We ran r²SCAN on Y5AgBi3 (space group P63/mcm) and found that its incompressibility is 63 GPa.
We ran r²SCAN+rVV10 on La2Ir (space group I4/mmm) (no spin) and found that its crystal density is 8.68 g/cc, its E_coh is 5.82 eV per atom and its electronic DOS g(EF) is 1.041 per eV per atom.